HSE06+D3 predicts that monoclinic HfPt2S8Ti in P2/m has a cell volume per atom of 20.2 A^3/atom. SG4 predicts that orthorhombic Al2InNP2(100) in Imm2 (film 7.5 angstroms in thickness) has a conduction band minimum below the vacuum level of 3.82 eV. vdW-DF-C09 predicts that an O atom occupying a P lattice site (6-fold site) in hexagonal Fe6MgP4 in P-6m2 (substitution level 1/12) (remark: doubtful: the result may owe much to the strain of another method's geometry) has a spin polarization near EF of -38.05 %. DFT (PBEsol) gives a Fe atom occupying a Co lattice site in monoclinic CoMnSn4 in C2/m (substitution level 1/4) (remark: doubtful) an average DOS within approximately ±0.4 eV of the Fermi level of 0.576 states/eV per atom, a spin polarization near EF of 2.35 %, a net magnetic moment of the simulation cell (spin only) of 0.155 Bohr magnetons and a largest atomic spin magnetic moment of 3.361 Bohr magnetons. MS2 predicts that cubic Mg7Sb in Fm-3m has an average DOS within approximately ±0.4 eV of the Fermi level of 0.383 states/eV per atom. DFT (PBEsol) predicts that LaCo2AsN in Cmcm has an average DOS within approximately ±0.2 eV of the Fermi level of 0.742 states/eV per atom, a spin polarization near EF of -10.03 % and a largest atomic spin magnetic moment of 0.607 Bohr magnetons. hybrid DFT (HSE06) predicts that a Ga atom occupying a Zn lattice site (site 6 of 6) in monoclinic CdS2Te2Zn3 in Cm (substitution level 1/12) has a theoretical HOMO-LUMO gap of 0.000 eV. DFT (PBEsol) predicts that tetragonal BaPPd(110) in I41md (film 12.4 angstroms in thickness) has a WF of 3.15 eV. DFT (r2SCAN) gives cubic Au2BaCa(110) in Fm-3m (film 8.0 angstroms in thickness) a surface energy σ of 0.51 J m-2. DFT (PBEsol) predicts that a (101)-oriented film of Cl2Co2O4Sr3 (t ≈ 8 Å, outermost Co atoms replaced with Mn) has an average DOS within approximately ±0.2 eV of the Fermi level of 0.319 states/eV per atom, a spin polarization near EF of -71.65 % and a largest atomic spin magnetic moment of 3.783 Bohr magnetons. PBEsol+DMFT gives Co substituting for Al in AlN in F-43m (1 in 27) a largest lasting magnetic moment of any d shell in the paramagnetic regime of 3.588 Bohr magnetons and a maximum instantaneous local moment of a d shell of 3.641 Bohr magnetons. DFT (r2SCAN) gives an Au atom occupying a Ge lattice site in hexagonal Ge3Ti5 in P63/mcm (substitution level 1/12) a cell parameter a of 7.564 angstrom, a unit cell dimension c of 5.217 angstrom, an average distance from the impurity site to the 11 nearest atoms of 2.790 angstrom and a relative change in volume per atom of 0.799 %. DFT-LDA gives a two-dimensional crystal of monoclinic MoSe4V in Pm (2L) a WF of 5.74 eV. DFT (r2SCAN) predicts that an Y atom occupying a La lattice site (next to 2 Si and 4 Te) in tetragonal La5SiTe4 in I4/m (substitution level 1/20) has an average DOS within approximately ±0.4 eV of the Fermi level of 0.537 states/eV per atom. DFT (PBEsol) gives neutral vanadium on the Pd site in monoclinic Pd2Pt4V in C2/m (28 atoms per supercell, pure elements as reference) a formation enthalpy of -0.90 eV. DFT (PBEsol) gives a Tl atom occupying an In lattice site (site 2 of 3) in orthorhombic AgBa2In4Pd3 in C222 (substitution level 1/12) an average DOS within approximately ±0.4 eV of the Fermi level of 0.577 states/eV per atom. DFT (r2SCAN) gives a Sb atom occupying a Te lattice site in tetragonal AgGaHg2Te4 in I-42m (substitution level 1/16) a cell parameter a of 6.424 angstrom, a unit cell dimension c of 12.76 angstrom, an average distance from the impurity site to the 4 nearest atoms of 2.698 angstrom and a relative change in volume per atom of -0.377 %. hybrid DFT (HSE06) predicts that a (100) film of SrMnSi (about 10 Å thick (on the ordered crystal's own axes), with Ca for the outermost Sr) has a magnetic moment of 1.05 Bohr magnetons per atom. DFT (PBEsol) gives hexagonal Ga2VZr6(10-10) in P-62m (film 19.6 angstroms in thickness) an average DOS within approximately ±0.2 eV of the Fermi level of 1.071 states/eV per atom. DFT-LDA gives triclinic Nb2PdS4 in P-1 an average DOS within approximately ±0.4 eV of the Fermi level of 0.534 states/eV per atom. MVS gives a K atom occupying a Ba lattice site in cubic perovskite BaMoO3 (12.5% K-doped) (remark: doubtful) an average DOS within approximately ±0.4 eV of the Fermi level of 0.363 states/eV per atom. DFT-LDA predicts that a two-dimensional crystal of monoclinic I2OTa in C2/m (2L) (remark: doubtful) has a hole effective mass mh* harmonically averaged over directions of 0.966 m_e. r²SCAN+SOC predicts that a neutral Ge interstitial in Sn2Si6C7Ge in R3m (48-atom cell, from the pure elements) (remark: doubtful: it includes the strain energy of another functional's geometry) has a formation enthalpy of 2.67 eV. DFT (PBEsol) predicts that trigonal BaGaHSn in P3m1 has a theoretical widest band gap in the vicinity of the Fermi level of 0.350 eV and a theoretical HOMO-LUMO gap of 0.350 eV.